PBEsol gives MgZn2CdO4 [Pm] a formation energy of -1.66 eV/atom. PBEsol gives BeHgZnTe₃ [#8] a formation energy of -0.28 eV/atom. PBEsol predicts that a freestanding sheet of NbTeSe has a formation energy of -0.62 eV/atom. PBE predicts that RhCoPt₂ [#12] (remark: doubtful: it includes the strain energy of another functional's geometry) has a formation energy of 0.01 eV/atom. PET-OMAD-S (machine-learned potential) predicts that a freestanding sheet of SnSSe has a formation energy of -0.37 eV/atom. LDA predicts that MoRuGe₂ [#4] has a formation energy of -0.19 eV/atom. PET-OMat-S (machine-learned potential) predicts that Mn₃Co₃Ni₂N₂ [#47] has a formation energy of -0.12 eV/atom. RPBE gives Hf3Si3N8 [R3] (remark: doubtful: it includes the strain energy of another functional's geometry) a formation energy of -0.86 eV/atom. PBE predicts that PtCuTe₂ [#123] (remark: doubtful: it includes the strain energy of another functional's geometry) has a formation energy of -0.05 eV/atom. LDA gives Ga₇Sb₂As₅ [#160] a formation energy of -0.24 eV/atom. PBEsol predicts that HfSi2CGe2 [P3m1] has a formation energy of 0.03 eV/atom. LDA gives Co₃Fe [#12] (remark: doubtful: it includes the strain energy of another functional's geometry) a formation energy of 0.09 eV/atom.